Relaxed structures from a DFT study of interstitial Pd in Al4Sb3As (P-43m)

They can include metastable forms and reference structures, such as a clean host or a free molecule. Learned potentials proposed many of the starting structures, and made any amorphous part.

A periodic cell (Al24As6PdSb18, charge +1, atomic moments summing to 0.5 μB), relaxed in r2SCAN+rVV10 with forces of up to 0.11 eV/Å left:
49
Lattice="-6.0351 -6.0351 6.0351 -6.0351 6.0351 6.0351 -6.0351 0 -12.0703" pbc="T T T"
Al -7.448 -1.412 -10.599
Sb -9.014 0.034 -9.028
Al -10.614 -1.401 -7.484
Al -7.46 1.503 -7.47
As -5.997 0.06 -6.051
As -12.061 -5.987 -6.014
Sb -9.051 -2.953 -6.024
Sb -9.039 3.065 -6.035
Al -10.683 1.496 -4.655
Al -10.606 -4.542 -4.591
Al -7.345 -1.48 -4.64
Al -4.561 1.461 -4.568
Sb -8.996 0.035 -3.218
Sb -12.054 -2.952 -3.036
Sb -5.999 -2.987 -2.954
Sb -3.002 0.038 -2.976
Sb -12.046 3.037 -2.993
Sb -6.036 2.992 -2.978
Al -10.604 4.641 -1.454
Al -10.668 -1.476 -1.354
Al -16.658 -1.391 -1.424
Al -4.55 -1.41 -1.397
Al -13.553 1.497 -1.45
Al -7.468 1.464 -1.322
Pd -9.901 0.83 -0.905
Sb -9.025 -2.995 0.036
As -12.173 0.046 0.047
As -5.993 0.023 0.051
Sb -9.016 3.183 0.082
Al -13.532 -1.469 1.532
Al -7.47 -1.404 1.473
Al -10.611 1.478 1.507
Al -4.547 1.475 1.476
Al -7.38 4.657 1.572
Sb -6.027 -2.981 3.034
Sb -9.061 0.005 3.047
Sb -15.081 0.056 3.021
Sb -5.995 3.006 3.073
Al -7.463 -4.538 4.617
Al -10.631 -1.446 4.629
Al -13.513 1.466 4.614
Al -7.508 1.472 4.608
As -12.057 0.031 6.049
As -6.057 0.023 6.01
Sb -9.036 -2.984 6.068
Sb -9.028 3.054 6.073
Al -7.488 -1.385 7.489
Al -10.624 1.494 7.488
Sb -9.067 0.041 9.058

A periodic cell (Al24As6PdSb18), relaxed in r2SCAN+rVV10 with forces of up to 0.12 eV/Å left:
49
Lattice="-6.0351 -6.0351 6.0351 -6.0351 6.0351 6.0351 -6.0351 0 -12.0703" pbc="T T T"
Al -7.483 -1.436 -10.619
Al -10.613 -1.457 -7.468
Al -7.488 1.452 -7.507
Sb -9.08 3.009 -6.068
Sb -9.041 -3.033 -6.018
As -12.066 -0.006 -6.028
As -6.055 0.022 -6.04
Al -10.668 -4.594 -4.609
Al -7.491 -1.415 -4.592
Al -4.579 1.446 -4.598
Al -10.638 1.455 -4.585
Sb -12.087 -3.01 -3.038
Sb -5.964 -2.862 -3
Sb -9.066 0.011 -3.018
Sb -3.015 0.01 -3.013
Sb -12.088 3.021 -3.02
Al -10.575 -1.508 -1.472
Al -13.536 1.44 -1.482
Al -7.462 1.44 -1.469
Al -4.521 -1.409 -1.352
Al -10.671 4.529 -1.369
As -12.049 -0.025 -0.114
Sb -9.014 -3.045 -0.011
As -6.032 0.016 0.021
As -0.032 0.007 -0.025
Sb -9.008 3.007 0.007
Al -13.549 -1.499 1.428
Al -7.465 -1.461 1.449
Al -10.569 1.458 1.441
Al -4.583 1.469 1.458
Al -7.468 4.602 1.458
Pd -12.854 0.786 2.18
Sb -12.061 -3.025 3.003
Sb -6.027 -3.012 3.024
Sb -15.247 -0.063 3.029
Sb -9.024 -0.003 3.015
Sb -3.031 -0.004 3.016
Sb -6.039 3.02 3.023
Al -13.502 1.431 4.547
Al -7.487 -4.564 4.578
Al -10.63 -1.435 4.574
Al -7.464 1.437 4.59
Sb -9.064 -3.01 6.026
As -12.069 0.003 6.034
Sb -9.024 2.982 6.069
Al -7.498 -1.444 7.47
Al -10.638 1.443 7.489
Sb -9.07 -0.016 9.037
Al -10.635 -1.438 10.614

A periodic cell (Al24As6PdSb18, charge +2, net moment 2 μB), relaxed in HSE06:
49
Lattice="-6.0351 -6.0351 6.0351 -6.0351 6.0351 6.0351 -6.0351 0 -12.0703" pbc="T T T"
Sb -9.014 -0.003 -9.04
Al -7.468 1.437 -7.455
Sb -9.054 -3.029 -6.034
As -6 0.008 -6.044
Sb -9.028 3.021 -6.02
Al -10.658 -4.638 -4.635
Al -13.486 -1.414 -4.602
Al -7.438 -1.419 -4.621
Al -10.63 1.449 -4.611
Al -4.579 1.437 -4.578
Sb -12.037 -3.027 -3.017
Pd -9.019 -3.013 -3.011
Sb -15.055 -0.004 -3
Sb -9.027 0.005 -3.016
Sb -3 -0.005 -3.033
Sb -12.05 3.022 -3.019
Al -13.477 1.438 -1.453
Al -16.631 -1.458 -1.45
Al -10.616 -1.421 -1.408
Al -4.566 -1.411 -1.424
Al -7.425 1.451 -1.419
Al -10.615 4.58 -1.438
Sb -9.001 -3.03 0.004
As -12.056 0.006 0.011
As -5.988 0.024 0.019
Sb -9.026 3.022 -0.011
Al -13.473 -1.455 1.444
Al -10.586 1.437 1.425
Al -7.419 -1.41 1.457
Al -4.542 1.467 1.473
Al -7.456 4.577 1.453
Sb -12.039 -3.013 3.023
Sb -6.009 -3.028 3.02
Sb -15.063 0.014 3.019
Sb -9.038 -0.003 3.01
Sb -12.048 3.015 3.017
Sb -6.01 3.018 3.02
Al -7.476 -4.586 4.578
Al -10.571 -1.463 4.594
Al -4.6 -1.409 4.583
Al -13.431 1.402 4.636
Al -7.478 1.468 4.568
As -6.033 0.024 6.022
Sb -9.05 3.014 6.024
As -6.046 6.002 6.007
Sb -9.005 -3.022 6.052
As -12.008 -0.032 6.063
Al -10.579 1.45 7.497
Al -7.48 4.573 7.481

A periodic cell (Al24As6PdSb18, charge +1, net moment 1 μB), relaxed in HSE06 with forces of up to 0.11 eV/Å left:
49
Lattice="-6.0351 -6.0351 6.0351 -6.0351 6.0351 6.0351 -6.0351 0 -12.0703" pbc="T T T"
Sb -9.064 -0.026 -9.036
Al -7.53 1.429 -7.454
Al -10.628 4.585 -7.473
Sb -9.074 -3.027 -5.99
As -6.045 -0.002 -6.039
Sb -9.073 3.021 -6.011
Al -10.697 -4.585 -4.562
Al -7.432 -1.463 -4.566
Al -10.652 1.44 -4.588
Al -4.594 1.442 -4.611
Al -13.521 4.575 -4.576
Sb -12.161 -3.02 -3.003
Pd -9.042 -3.028 -3.021
Sb -15.101 0.018 -2.99
Sb -9.051 -0.016 -3.017
Sb -3.002 0.017 -3.043
Sb -12.071 3.017 -2.997
Al -10.668 -1.461 -1.464
Al -4.543 -1.421 -1.441
Al -13.508 1.442 -1.42
Al -7.451 1.438 -1.442
Al -10.627 4.592 -1.432
Sb -9.028 -3.028 -0.044
As -12.059 -0.002 0.008
As -6.003 0.008 -0.001
As -0.021 -0.007 0.003
Sb -9.032 3.02 -0.02
Al -13.509 -1.445 1.436
Al -7.444 -1.436 1.427
Al -10.572 1.428 1.424
Al -7.472 4.582 1.442
Al -4.577 1.456 1.471
Sb -12.067 -3.021 3.001
Sb -6.034 -3.025 3.02
Sb -15.087 0.02 3.017
Sb -9.04 -0.027 3.004
Sb -11.978 3.014 3.009
Sb -6.034 3.024 3.021
Al -7.488 -4.581 4.587
Al -10.615 -1.462 4.58
Al -4.623 -1.433 4.613
Al -13.441 1.446 4.568
Al -7.492 1.455 4.569
Sb -9.057 -3.022 6.038
As -12.047 -0.009 6.036
As -6.066 0.01 6.042
Sb -9.046 3.013 6.037
Al -7.523 -1.422 7.482
Al -10.614 1.455 7.488

A periodic cell (Al24As6PdSb18), relaxed in HSE06 with forces of up to 0.11 eV/Å left:
49
Lattice="-6.0351 -6.0351 6.0351 -6.0351 6.0351 6.0351 -6.0351 0 -12.0703" pbc="T T T"
Al -7.483 1.445 -7.496
Sb -9.071 -2.871 -6.104
As -6.036 0.025 -6.019
Sb -9.04 3.007 -6.039
Al -10.588 -4.599 -4.597
Al -7.485 -1.416 -4.581
Al -10.604 1.442 -4.599
Al -4.566 1.457 -4.58
Sb -12.067 3.023 -3.057
Sb -12.062 -3.045 -3.049
Sb -9.048 0.015 -3.007
Sb -3.022 -0.009 -3.015
Sb -6.009 3.007 -2.993
Al -10.599 -1.502 -1.501
Al -4.608 -1.456 -1.461
Al -13.508 1.47 -1.507
Al -16.639 -1.437 -1.436
Al -7.488 1.46 -1.434
Al -10.695 4.528 -1.393
Sb -9.044 -3.009 0.007
As -11.96 -0.016 -0.028
As -6.036 0.007 0.004
Sb -9.043 3.027 0.024
Pd -14.26 0.77 0.781
Al -7.491 -1.436 1.448
Al -1.46 -1.435 1.435
Al -4.585 1.463 1.446
Al -13.497 -1.503 1.476
Al -10.588 1.444 1.464
Al -7.471 4.594 1.462
Sb -6.061 -3.038 2.993
Sb -9.035 0.004 3.041
Sb -3.027 0.006 3.007
Sb -12.093 3.002 3.004
Sb -6.022 3.028 3.026
Sb -15.11 -0.067 3.168
Al -4.67 -1.414 4.52
Al -7.494 -4.595 4.585
Al -10.61 -1.441 4.596
Al -13.509 1.441 4.62
Al -7.484 1.476 4.592
As -6.037 -6.028 6.032
Sb -9.048 -3.018 6.029
As -6.05 0.015 6.036
Sb -9.063 3.032 6.031
As -12.05 0.002 6.053
Al -7.481 -1.458 7.476
Al -10.604 1.449 7.483
Sb -9.047 -0.006 9.037

A periodic cell (Al24As6PdSb18, charge -1, net moment 1 μB), relaxed in HSE06 with forces of up to 0.13 eV/Å left:
49
Lattice="-6.0351 -6.0351 6.0351 -6.0351 6.0351 6.0351 -6.0351 0 -12.0703" pbc="T T T"
Al -7.472 1.417 -7.503
Sb -9.051 -2.929 -6.052
As -6.02 0.005 -6.035
Sb -9.013 2.953 -6.006
Al -10.642 -4.609 -4.604
Al -7.481 -1.412 -4.582
Al -10.609 1.406 -4.587
Al -4.566 1.448 -4.592
Sb -12.03 3.051 -3.052
Sb -12.061 -3.016 -3.021
Sb -6.034 -3.005 -3.023
Sb -9.039 0.006 -2.988
Sb -3.022 -0.016 -3.033
Al -10.612 -1.461 -1.453
Al -13.495 1.49 -1.518
Al -4.589 -1.442 -1.442
Al -7.47 1.461 -1.426
Al -10.615 4.569 -1.416
Al -16.497 -1.285 -1.287
Sb -9.041 -3.008 0.011
As -12.018 0.005 -0.003
As -6.031 0.013 0.026
As -0.082 0.03 0.006
Sb -9.018 3.023 0.033
Pd -14.69 0.345 0.353
Al -1.476 -1.446 1.442
Al -13.493 -1.51 1.495
Al -7.483 -1.446 1.465
Al -10.6 1.458 1.461
Al -4.604 1.49 1.479
Al -7.434 4.56 1.491
Sb -6.041 -3.022 3.022
Sb -9.031 0.022 3.036
Sb -3.027 0.003 3.003
Sb -12.017 -3.035 3.051
Sb -15.086 -0.011 3.098
Sb -5.932 3.101 3.114
Al -7.53 -4.576 4.566
Al -10.599 -1.432 4.607
Al -4.607 -1.414 4.573
Al -13.503 1.471 4.598
Al -7.454 1.495 4.574
Sb -9.061 -3.016 6.04
As -12.076 0.003 6.04
As -6.051 0.006 6.035
Sb -9.062 3.019 6.024
Al -7.477 -1.457 7.472
Al -10.637 1.463 7.462
Sb -9.029 0.034 8.989

A periodic cell (Al24As6PdSb18, charge +4), relaxed in HSE06:
49
Lattice="-6.0351 -6.0351 6.0351 -6.0351 6.0351 6.0351 -6.0351 0 -12.0703" pbc="T T T"
Sb -9.014 -0.016 -9.039
Al -7.482 1.433 -7.446
As -5.997 0.014 -6.073
Sb -9.088 -3.059 -6.007
Sb -9.047 3.013 -6.011
Al -10.744 -4.695 -4.698
Al -7.423 -1.385 -4.672
Al -10.67 1.434 -4.632
Al -4.606 1.436 -4.599
Sb -3.033 -0.025 -3.068
Sb -12.026 -3.057 -3.038
Pd -9.04 -3.032 -3.024
Sb -15.055 -0.02 -2.99
Sb -9.039 -0.035 -3.031
Sb -12.067 3.021 -3.03
Al -13.474 1.43 -1.453
Al -10.638 4.584 -1.455
Al -10.641 -1.416 -1.393
Al -4.595 -1.396 -1.425
Al -7.416 1.434 -1.416
Sb -8.978 -3.066 -0.034
As -12.068 -0.004 0.001
As -5.991 0.024 0.017
Sb -9.036 3.016 -0.039
Al -13.469 -1.452 1.433
Al -10.597 1.425 1.393
Al -7.46 4.568 1.436
Al -7.408 -1.391 1.454
Al -4.549 1.453 1.468
Sb -6.022 -3.059 3.012
Sb -12.048 -3.018 3.015
Sb -9.064 -0.015 2.992
Sb -15.071 0.065 3.001
Sb -12.095 2.995 2.992
Sb -6.024 2.993 3.004
Al -7.506 -4.613 4.557
Al -10.561 -1.49 4.591
Al -4.641 -1.393 4.572
Al -7.498 1.46 4.551
Al -4.577 4.561 4.572
Al -13.371 1.349 4.673
As -6.059 0.027 6.001
Sb -9.091 2.993 5.996
As -6.097 5.95 5.963
Sb -8.991 -3.048 6.059
As -11.976 -0.076 6.078
Al -7.449 -1.394 7.45
Al -10.576 1.43 7.499
Al -7.512 4.55 7.462

A periodic cell (Al24As6PdSb18, charge -2), relaxed in HSE06:
49
Lattice="-6.0351 -6.0351 6.0351 -6.0351 6.0351 6.0351 -6.0351 0 -12.0703" pbc="T T T"
Al -7.474 1.372 -7.54
Sb -9.043 -2.852 -6.05
As -6 0.012 -6.041
Sb -9.062 2.831 -6.049
Al -10.635 -4.645 -4.643
Al -7.482 -1.363 -4.58
Al -10.654 1.362 -4.581
Al -4.574 1.456 -4.582
Sb -3.018 -0.048 -3.069
Sb -12.06 -3.038 -3.04
Sb -6.057 -3.02 -3.044
Sb -9.058 0.002 -2.96
Sb -12.068 3.019 -3.041
Al -4.597 -1.458 -1.471
Al -13.594 1.426 -1.548
Al -10.644 -1.469 -1.445
Al -7.477 1.464 -1.425
Al -10.636 4.541 -1.413
Al -16.058 -0.859 -0.861
Sb -9.048 -3.001 0.017
As -11.997 0.011 0.008
As -6.036 -0.01 0
As -0.14 0.024 0.006
Sb -9.018 3.03 0.041
Pd -14.534 0.539 0.534
Al -13.612 -1.539 1.42
Al -7.488 -1.443 1.465
Al -10.584 1.444 1.455
Al -4.681 1.508 1.488
Al -7.381 4.482 1.527
Sb -12.07 -3.013 3.021
Sb -6.038 -3.04 3.009
Sb -9.034 0.014 3.049
Sb -3.053 -0.006 2.952
Sb -15.099 -0.013 3.167
Sb -5.803 3.172 3.185
Al -7.55 -4.597 4.545
Al -7.406 1.532 4.491
Al -10.624 -1.448 4.59
Al -4.617 -1.4 4.556
Al -13.505 1.46 4.627
Sb -9.098 -3.055 6.013
As -12.089 -0.022 6.045
As -6.087 -0.001 6.004
Sb -9.059 2.995 5.976
Al -7.481 -1.505 7.417
Al -10.642 1.452 7.417
Al -7.528 4.556 7.459
Sb -9.055 -0.022 8.88

A periodic cell (Al24As6PdSb18, charge +3, net moment 1 μB), relaxed in HSE06:
49
Lattice="-6.0351 -6.0351 6.0351 -6.0351 6.0351 6.0351 -6.0351 0 -12.0703" pbc="T T T"
Sb -9.039 -0.03 -9.031
Al -7.519 1.425 -7.445
As -6.015 0.005 -6.071
Sb -9.095 -3.052 -5.976
Sb -9.064 3.014 -6.003
Al -10.755 -4.66 -4.636
Al -7.397 -1.425 -4.628
Al -10.67 1.426 -4.612
Al -4.592 1.431 -4.627
Sb -3.003 -0.006 -3.078
Sb -12.108 -3.042 -3.015
Pd -9.028 -3.028 -3.025
Sb -15.078 -0.006 -2.98
Sb -9.041 -0.046 -3.026
Sb -12.069 3.014 -3.011
Al -10.68 -1.43 -1.425
Al -4.548 -1.406 -1.446
Al -13.489 1.433 -1.43
Al -7.41 1.425 -1.44
Al -10.626 4.583 -1.448
Sb -8.983 -3.052 -0.077
Sb -9.017 3.014 -0.051
As -12.064 0.002 0.013
As -5.972 0.015 -0.006
Al -13.485 -1.453 1.431
Al -7.398 -1.408 1.423
Al -10.559 1.422 1.391
Al -7.451 4.563 1.426
Al -4.553 1.452 1.468
Sb -12.044 -3.027 2.991
Sb -6.021 -3.05 3.008
Sb -9.037 -0.029 2.979
Sb -15.077 0.056 3.003
Sb -12.003 3.001 2.988
Sb -6.022 3.003 3.007
Al -7.49 1.454 4.549
Al -7.498 -4.6 4.562
Al -10.571 -1.484 4.57
Al -4.645 -1.407 4.596
Al -13.361 1.381 4.611
Al -4.589 4.562 4.586
Sb -9.018 -3.04 6.043
As -6.073 0.016 6.023
Sb -9.063 2.995 6.007
As -6.09 5.974 5.992
As -11.989 -0.058 6.052
Al -7.493 -1.41 7.466
Al -10.582 1.436 7.489
Al -7.505 4.552 7.478

A periodic cell (Al24As6PdSb18, charge +2), relaxed in HSE06:
49
Lattice="-6.0351 -6.0351 6.0351 -6.0351 6.0351 6.0351 -6.0351 0 -12.0703" pbc="T T T"
Sb -9.072 -0.048 -9.022
Al -7.57 1.423 -7.444
As -6.032 0.008 -6.075
Sb -9.092 3.012 -5.982
Sb -9.095 -3.043 -5.938
Al -4.577 1.435 -4.656
Al -10.779 -4.604 -4.569
Al -7.35 -1.466 -4.592
Al -10.678 1.407 -4.585
Al -13.529 4.558 -4.57
Sb -2.978 0.014 -3.09
Sb -12.219 -3.031 -2.998
Pd -8.997 -3.019 -3.023
Sb -9.04 -0.081 -3.027
Sb -15.104 0.014 -2.965
Sb -12.069 3.009 -2.983
Al -10.724 -1.479 -1.468
Al -4.494 -1.421 -1.466
Al -7.404 1.405 -1.467
Al -13.503 1.434 -1.4
Al -10.614 4.596 -1.444
Sb -8.981 -3.041 -0.113
Sb -8.991 3.011 -0.073
As -12.046 0.002 0.013
As -5.956 -0.002 -0.028
Al -13.499 -1.441 1.424
Al -7.394 -1.429 1.396
Al -10.511 1.417 1.384
Al -7.442 4.566 1.413
Al -4.561 1.444 1.466
Sb -12.047 -3.032 2.963
Sb -6.022 -3.043 3.008
Sb -9.01 -0.047 2.97
Sb -15.078 0.072 3.003
Sb -11.897 3.004 2.974
Sb -6.023 3.011 3.008
Al -10.584 -1.482 4.549
Al -7.492 -4.59 4.567
Al -4.648 -1.43 4.624
Al -13.336 1.426 4.551
Al -7.484 1.445 4.551
Al -4.603 4.568 4.602
Sb -9.05 -3.036 6.027
As -11.995 -0.036 6.025
As -6.09 -0.002 6.045
Sb -9.031 3 6.024
As -6.084 6.002 6.023
Al -7.552 -1.42 7.482
Al -10.587 1.446 7.484

A periodic cell (Al24As6PdSb18, charge +2, net moment 2 μB), relaxed in DD-RSH-CAM:
49
Lattice="-6.0351 -6.0351 6.0351 -6.0351 6.0351 6.0351 -6.0351 0 -12.0703" pbc="T T T"
Sb -9.014 -0.003 -9.04
Al -7.467 1.438 -7.455
Sb -9.055 -3.029 -6.035
As -5.997 0.01 -6.046
Sb -9.028 3.021 -6.019
Al -10.66 -4.64 -4.637
Al -13.485 -1.413 -4.602
Al -7.435 -1.416 -4.624
Al -10.629 1.448 -4.61
Al -4.579 1.438 -4.579
Sb -12.038 -3.027 -3.017
Pd -9.019 -3.012 -3.011
Sb -15.055 -0.005 -3
Sb -9.027 0.004 -3.015
Sb -3 -0.006 -3.033
Sb -12.049 3.022 -3.019
Al -13.477 1.439 -1.452
Al -16.631 -1.458 -1.449
Al -10.619 -1.418 -1.405
Al -4.568 -1.41 -1.424
Al -7.426 1.45 -1.42
Al -10.614 4.581 -1.439
Sb -9 -3.03 0.005
As -12.058 0.008 0.014
As -5.989 0.024 0.019
Sb -9.026 3.022 -0.011
Al -13.474 -1.454 1.445
Al -10.587 1.438 1.425
Al -7.419 -1.41 1.457
Al -4.544 1.465 1.472
Al -7.455 4.577 1.452
Sb -12.039 -3.013 3.024
Sb -6.009 -3.028 3.02
Sb -15.063 0.016 3.019
Sb -9.039 -0.003 3.01
Sb -12.048 3.015 3.017
Sb -6.01 3.018 3.02
Al -7.476 -4.587 4.578
Al -10.571 -1.463 4.595
Al -4.6 -1.409 4.584
Al -13.428 1.4 4.639
Al -7.477 1.466 4.569
As -6.032 0.024 6.022
Sb -9.051 3.014 6.023
As -6.048 6 6.005
Sb -9.004 -3.022 6.053
As -12.006 -0.033 6.065
Al -10.579 1.449 7.497
Al -7.48 4.573 7.48

A periodic cell (Al24As6PdSb18, charge +1, net moment 1 μB), relaxed in DD-RSH-CAM:
49
Lattice="-6.0351 -6.0351 6.0351 -6.0351 6.0351 6.0351 -6.0351 0 -12.0703" pbc="T T T"
Sb -9.068 -0.023 -9.033
Al -7.536 1.43 -7.453
Sb -9.075 -3.024 -5.997
As -6.038 0.005 -6.044
Sb -9.079 3.02 -6.009
Al -10.706 -4.592 -4.572
Al -7.423 -1.458 -4.575
Al -10.656 1.438 -4.585
Al -4.59 1.442 -4.608
Al -13.528 4.574 -4.571
Sb -12.172 -3.019 -3.004
Pd -9.043 -3.026 -3.019
Sb -15.101 0.015 -2.989
Sb -9.052 -0.015 -3.017
Sb -3.002 0.015 -3.042
Sb -12.073 3.018 -2.995
Al -10.678 -1.457 -1.455
Al -4.538 -1.422 -1.438
Al -13.513 1.443 -1.423
Al -7.448 1.436 -1.446
Al -10.625 4.589 -1.432
Sb -9.029 -3.024 -0.036
As -12.065 0.004 0.013
As -6.003 0.007 -0.002
As -0.03 -0.012 -0.001
Sb -9.025 3.019 -0.023
Al -13.512 -1.447 1.438
Al -7.444 -1.436 1.428
Al -10.566 1.429 1.421
Al -7.47 4.583 1.443
Al -4.576 1.454 1.468
Sb -12.064 -3.019 2.999
Sb -6.034 -3.022 3.02
Sb -15.087 0.018 3.018
Sb -9.034 -0.022 3.002
Sb -11.965 3.016 3.009
Sb -6.035 3.02 3.02
Al -7.492 -4.578 4.583
Al -10.609 -1.461 4.575
Al -4.623 -1.434 4.611
Al -13.432 1.441 4.577
Al -7.491 1.453 4.572
Al -4.597 4.584 4.596
Sb -9.06 -3.022 6.036
As -12.038 -0.014 6.04
As -6.066 0.007 6.043
Sb -9.044 3.013 6.038
Al -7.53 -1.423 7.479
Al -10.611 1.457 7.491

A periodic cell (Al24As6PdSb18), relaxed in DD-RSH-CAM with forces of up to 0.12 eV/Å left:
49
Lattice="-6.0351 -6.0351 6.0351 -6.0351 6.0351 6.0351 -6.0351 0 -12.0703" pbc="T T T"
Al -7.483 1.445 -7.495
Sb -9.074 -2.874 -6.106
As -6.037 0.025 -6.018
Sb -9.039 3.009 -6.039
Al -10.588 -4.597 -4.595
Al -7.486 -1.418 -4.583
Al -10.604 1.442 -4.6
Al -4.566 1.456 -4.581
Sb -12.066 3.023 -3.057
Sb -12.063 -3.043 -3.047
Sb -9.047 0.015 -3.008
Sb -3.021 -0.01 -3.014
Sb -6.009 3.005 -2.993
Al -10.598 -1.5 -1.499
Al -4.61 -1.456 -1.461
Al -13.505 1.471 -1.504
Al -16.641 -1.438 -1.437
Al -7.488 1.459 -1.433
Al -10.695 4.528 -1.391
Sb -9.043 -3.01 0.006
As -11.963 -0.017 -0.029
As -6.036 0.006 0.004
Sb -9.043 3.026 0.025
Pd -14.263 0.768 0.778
Al -7.49 -1.435 1.447
Al -1.458 -1.433 1.434
Al -4.585 1.463 1.444
Al -13.495 -1.5 1.477
Al -10.589 1.442 1.462
Al -7.47 4.595 1.461
Sb -6.061 -3.038 2.994
Sb -9.034 0.004 3.041
Sb -3.026 0.007 3.006
Sb -12.093 3 3.003
Sb -6.023 3.027 3.025
Sb -15.113 -0.07 3.165
Al -4.67 -1.411 4.521
Al -7.492 -4.596 4.586
Al -10.611 -1.441 4.597
Al -13.51 1.439 4.619
Al -7.484 1.475 4.593
As -6.034 -6.027 6.033
Sb -9.048 -3.017 6.029
As -6.05 0.017 6.037
Sb -9.063 3.033 6.031
As -12.05 0.003 6.053
Al -7.48 -1.457 7.476
Al -10.604 1.449 7.484
Sb -9.046 -0.005 9.04

A periodic cell (Al24As6PdSb18, charge -1, net moment 1 μB), relaxed in DD-RSH-CAM with forces of up to 0.20 eV/Å left:
49
Lattice="-6.0351 -6.0351 6.0351 -6.0351 6.0351 6.0351 -6.0351 0 -12.0703" pbc="T T T"
Al -7.471 1.419 -7.502
Sb -9.054 -2.932 -6.054
As -6.023 0.006 -6.034
Sb -9.012 2.959 -6.005
Al -10.64 -4.604 -4.599
Al -7.48 -1.415 -4.582
Al -10.61 1.408 -4.587
Al -4.567 1.447 -4.593
Sb -12.028 3.053 -3.051
Sb -12.061 -3.013 -3.018
Sb -6.032 -3.007 -3.023
Sb -9.038 0.006 -2.99
Sb -3.022 -0.016 -3.032
Al -10.61 -1.459 -1.452
Al -13.491 1.492 -1.514
Al -4.59 -1.442 -1.439
Al -7.469 1.462 -1.425
Al -10.617 4.57 -1.412
Al -16.509 -1.296 -1.298
Sb -9.041 -3.009 0.011
As -12.021 0.003 -0.004
As -6.033 0.013 0.026
As -0.074 0.031 0.007
Sb -9.019 3.021 0.033
Pd -14.696 0.339 0.348
Al -1.472 -1.444 1.442
Al -13.489 -1.506 1.497
Al -7.482 -1.447 1.464
Al -10.602 1.457 1.459
Al -4.604 1.489 1.476
Al -7.434 4.561 1.488
Sb -6.042 -3.021 3.023
Sb -9.032 0.022 3.035
Sb -3.026 0.005 3.004
Sb -12.015 -3.036 3.052
Sb -15.088 -0.013 3.096
Sb -5.938 3.096 3.108
Al -7.526 -4.577 4.567
Al -10.599 -1.431 4.608
Al -4.609 -1.412 4.572
Al -13.502 1.471 4.598
Al -7.455 1.493 4.575
Sb -9.059 -3.016 6.04
As -12.075 0.005 6.04
As -6.05 0.006 6.036
Sb -9.06 3.019 6.025
Al -7.476 -1.455 7.474
Al -10.639 1.464 7.462
Sb -9.029 0.035 8.995

A periodic cell (Al24As6PdSb18, charge +4), relaxed in DD-RSH-CAM:
49
Lattice="-6.0351 -6.0351 6.0351 -6.0351 6.0351 6.0351 -6.0351 0 -12.0703" pbc="T T T"
Sb -9.014 -0.015 -9.039
Al -7.48 1.434 -7.446
As -5.996 0.015 -6.074
Sb -9.087 -3.06 -6.009
Sb -9.048 3.012 -6.01
Al -10.745 -4.694 -4.698
Al -7.422 -1.384 -4.672
Al -13.482 -1.393 -4.619
Al -10.67 1.432 -4.629
Al -4.605 1.437 -4.602
Sb -3.034 -0.026 -3.068
Sb -12.03 -3.057 -3.037
Pd -9.04 -3.032 -3.024
Sb -15.055 -0.02 -2.99
Sb -9.04 -0.034 -3.031
Sb -12.067 3.02 -3.029
Al -13.474 1.432 -1.451
Al -10.636 4.588 -1.456
Al -10.643 -1.416 -1.392
Al -4.598 -1.397 -1.427
Al -7.417 1.432 -1.419
Sb -8.979 -3.067 -0.032
As -12.069 -0.003 0.002
As -5.993 0.023 0.016
Sb -9.035 3.015 -0.04
Al -13.47 -1.449 1.434
Al -10.6 1.426 1.393
Al -7.458 4.571 1.433
Al -7.41 -1.392 1.452
Al -4.55 1.45 1.465
Sb -6.022 -3.059 3.012
Sb -12.049 -3.019 3.015
Sb -9.064 -0.014 2.992
Sb -15.071 0.066 3.001
Sb -12.091 2.994 2.991
Sb -6.024 2.992 3.004
Al -7.505 -4.615 4.557
Al -10.562 -1.489 4.591
Al -4.638 -1.394 4.573
Al -7.496 1.457 4.555
Al -4.579 4.563 4.575
Al -13.369 1.351 4.673
As -6.056 0.026 6.002
Sb -9.092 2.992 5.996
As -6.099 5.95 5.963
Sb -8.99 -3.049 6.059
As -11.974 -0.076 6.078
Al -10.578 1.428 7.499
Al -7.51 4.551 7.463

A periodic cell (Al24As6PdSb18, charge -2), relaxed in DD-RSH-CAM:
49
Lattice="-6.0351 -6.0351 6.0351 -6.0351 6.0351 6.0351 -6.0351 0 -12.0703" pbc="T T T"
Al -7.473 1.371 -7.541
Sb -9.05 -2.856 -6.055
As -6.003 0.011 -6.04
Sb -9.061 2.835 -6.049
Al -10.635 -4.643 -4.641
Al -7.484 -1.367 -4.583
Al -10.655 1.362 -4.581
Al -4.574 1.455 -4.582
Sb -3.016 -0.051 -3.069
Sb -12.06 -3.035 -3.039
Sb -6.056 -3.02 -3.045
Sb -9.056 0.002 -2.963
Sb -12.067 3.021 -3.041
Al -4.597 -1.459 -1.469
Al -13.591 1.428 -1.546
Al -10.641 -1.469 -1.446
Al -7.475 1.464 -1.424
Al -10.638 4.54 -1.408
Al -16.063 -0.861 -0.863
Sb -9.047 -3.004 0.016
As -12.002 0.005 0.003
As -6.036 -0.01 0.002
As -0.137 0.026 0.008
Sb -9.017 3.028 0.044
Pd -14.538 0.537 0.532
Al -13.609 -1.537 1.423
Al -7.488 -1.443 1.465
Al -10.589 1.44 1.451
Al -4.685 1.511 1.489
Al -7.376 4.478 1.529
Sb -3.053 -0.003 2.95
Sb -12.068 -3.014 3.021
Sb -6.037 -3.039 3.01
Sb -9.036 0.014 3.049
Sb -15.103 -0.018 3.163
Sb -5.791 3.18 3.194
Al -7.549 -4.597 4.544
Al -7.403 1.534 4.487
Al -10.625 -1.448 4.592
Al -4.619 -1.393 4.555
Al -13.505 1.459 4.624
Sb -9.098 -3.056 6.015
As -12.091 -0.023 6.045
As -6.089 0.002 6.005
Sb -9.056 2.994 5.975
Al -7.48 -1.504 7.418
Al -10.645 1.454 7.416
Al -7.527 4.557 7.459
Sb -9.056 -0.021 8.883
